First-principles data

CaGa₃LaO₇ (Cmm2) by hybrid DFT (HSE06) → calculated lowest direct bandgap 5.02 eV, calculated energy gap including spin-orbit interaction 5.02 eV
H₄I₅Np (P1) by r2SCAN+rVV10 → atomic volume 30.9 Å^3/atom
GdI₆Sb (C2) by r2SCAN+rVV10 → magnetic moment at the Gd site 7.01 μ_B
BaLaPt₁₀ (Pmmm) by DFT (r2SCAN) → mean Bader basin volume V_Bader of Ba 22.3 Å3, mean Bader basin volume V_Bader of La 20.0 Å3, mean Bader basin volume V_Bader of Pt 18.6 Å3
P₂S₆Sc (R3) by r2SCAN+rVV10 (remark: metallic, and in good metals electrons carry most of the heat) → Pugh ratio (K/G) 2.13, speed of longitudinal sound waves 3.84 km s⁻¹, transverse elastic wave velocity vt 2.07 km s⁻¹, mean sound speed 2.31 km s⁻¹, Debye temperature (ΘD) 243 K, minimum lattice contribution to the thermal conductivity 0.55 W/(m K)
C₂₈H₂₈Br₂N₂O₁₂ (P-1) by r2SCAN+rVV10 → electron effective mass 22.00 m_e
BaCo₂(PO₄)₂·H₂O (C2) by hybrid DFT (HSE06) → calculated band gap Eg 4.98 eV
NiS₄Ti₂ (C2/m) by hybrid DFT (HSE06) → effective mass of holes mh along the highest-mass direction 1.2 m_e, m*_DOS,h 0.95 m_e, valence band effective density of states Nv at 300 K 2.3e+19 cm^-3
Ge₃NiSm (Cmmm) by DFT (r2SCAN) → real part of the dielectric function at 633 nm 1.7, imaginary relative permittivity (2nk) at 633 nm 22
AgAu (Pmma) by DFT (r2SCAN) → interband part of Im ε(ω) at a photon energy of 3 eV 6.0, interband part of Im ε(ω) at a photon energy of 5 eV 4.1
AsPU (P4/nmm) by DFT (r2SCAN) → PDOS(EF) of uranium 6d orbitals per eV per atom of U 0.067, PDOS(EF) of uranium 5f orbitals per eV per atom of U 0.83, PDOS(EF) of arsenic 4s orbitals per eV per atom of As 0.025, PDOS(EF) of arsenic 4p orbitals per eV per atom of As 0.15, PDOS(EF) of phosphorus 3p orbitals per eV per atom of P 0.054
Li₄MgNi₃O₈ (P2/c) by r2SCAN+U → E_above_hull 16 meV/atom, ρ_calc 4.43 g/cm³
Br₅C₂Ce₄ (Immm) by hybrid DFT (HSE06) → calculated band gap Eg 0.00 eV
HfNa₃Se₆V₂ (C2/m) by DFT (r2SCAN) → atomic volume 21.7 Å^3/atom
Zr2Pd9Cu (P4/mmm) by DFT (r2SCAN) → G-modulus 66.1 GPa, Young's modulus 176 GPa, lateral contraction ratio ν 0.33, ρ_calc 10.8 g/cm³, bulk modulus under hydrostatic loading 177 GPa, universal anisotropy index A^U 0.98
Ca₈PtSn₂ (C2/m) by DFT (r2SCAN) → electric field gradient Vzz at Sn 6.50 ×10²¹ V/m², EFG asymmetry (Sn) 0.91